Calculated properties

According to HSE06, the (101) surface of MoIr [P4/mmm] (8.9 Å film) has a WF of 5.06 eV. According to PBEsol, a (001)-oriented surface of Ni5Ga6 [Immm, No. 71] (5.9 Å thick) has a WF of 4.76 eV. At the HSE06 level, a (100)-oriented surface of Ti2MoGa2 [P4/mbm, No. 127] (13.5 Å thick) shows a WF of 4.32 eV. At the r2SCAN+SOC level, a (001)-oriented surface of Ta3Mo [Pmma, No. 51] (9.2 Å thick) shows a WF of 4.91 eV. According to rVV10, a (100)-oriented surface of NiBiTe [Pmn21, No. 31] (11.9 Å thick) has a WF of 4.70 eV. At the HSE06 level, a (100)-oriented surface of TiPt7 [I4/mmm, No. 139] (3.9 Å thick) shows a WF of 5.37 eV. According to r2SCAN, a thin film exposing the (100) face of Y2Ni2Sn (film thickness ~7 Å, plane indexed on the ordered lattice, Ir replacing the outermost Ni atoms) has a WF of 3.06 eV. At the HSE06 level, a (100)-oriented surface of Ta3NbV [C2/m, No. 12] (13.2 Å thick) shows a WF of 3.59 eV. At the vdW-DF-C09 level, H_O (3-fold site) in a sheet of PdSeO3 (1 out of 18) (remark: doubtful) shows a WF of 4.91 eV. According to r2SCAN+rVV10, the (100) surface of Ni3Al2 [Fdd2] (4.2 Å film) has a WF of 4.79 eV. According to r2SCAN+rVV10, a (010)-oriented surface of V4Cr3 [Cm, No. 8] (7.2 Å thick) has a WF of 4.07 eV. According to LDA, a (11-20)-oriented surface of Ni2CuAl4 [R3m, No. 160] (6.9 Å thick) has a WF of 4.44 eV. At the r2SCAN level, the (010) surface of Mg5Rh6Si [Cmmm] (6.4 Å film) shows a WF of 4.20 eV. At the rVV10 level, a (110)-oriented surface of Ru2AlSi [P4/mmm, No. 123] (8.3 Å thick) shows a WF of 4.96 eV. At the PBEsol level, a (110)-oriented surface of MgRhSb [F-43m, No. 216] (13.1 Å thick) shows a WF of 4.20 eV. At the vdW-DF3-opt1 level, a (11-20)-oriented surface of ZrNb3N4 [P-6m2, No. 187] (7.5 Å thick) shows a WF of 4.03 eV. According to HSE06, a (10-10)-oriented surface of ScIrGa [P-62m, No. 189] (6.1 Å thick) has a WF of 3.62 eV. According to PBEsol, a (10-10)-oriented surface of LaCu3Ge2 [P63/mmc, No. 194] (3.5 Å thick) has a WF of 3.85 eV. According to LDA, the (100) surface of Sc4AsTe3 [I4/mmm] (11.4 Å film) has a WF of 3.74 eV. According to PBEsol, a (110)-oriented surface of WCrB2 [I41md, No. 109] (5.3 Å thick) has a WF of 4.94 eV. At the PBEsol level, a thin film exposing the (110) face of PtAu3 (approx. thickness: 8 Å, orientation: {100} (parent cubic basis)) shows a WF of 5.38 eV. At the HSE06 level, a (001)-oriented surface of WPt12 [Im-3, No. 204] (7.4 Å thick) shows a WF of 5.59 eV. At the r2SCAN level, a (10-10)-oriented surface of Sc2Pd4ZnIn [R-3m, No. 166] (3.9 Å thick) shows a WF of 3.72 eV. At the PBEsol level, a (010)-oriented surface of ScNb2B4 [Immm, No. 71] (5.0 Å thick) shows a WF of 4.30 eV. At the r2SCAN level, a (100)-oriented surface of ZrNi2In5 [I4/mmm, No. 139] (10.8 Å thick) shows a WF of 4.27 eV. According to SG4, a (110)-oriented surface of α-ZrSi (8.3 Å thick) has a WF of 3.85 eV. At the r2SCAN level, a (001)-oriented surface of Po [Pm-3m, No. 221] (9.9 Å thick) shows a WF of 4.33 eV. According to rVV10, a two-dimensional (2D) nanosheet of NbVS5 [P21/m, No. 11] (1-layer) has a WF of 5.01 eV. At the HSE06 level, a (10-10)-oriented surface of Sc3ZnGa3Ge2 [P-62m, No. 189] (11.8 Å thick) shows a WF of 3.35 eV. According to optPBE-vdW, a (010)-oriented surface of V3C [Cmcm, No. 63] (12.6 Å thick) has a WF of 4.44 eV. At the HSE06 level, a (110)-oriented surface of CsCl-type BeCu (20.7 Å thick) shows a WF of 5.14 eV. At the PBEsol level, the (010) surface of HfCo6Ga5 [Cmmm] (18.3 Å film) shows a WF of 5.02 eV.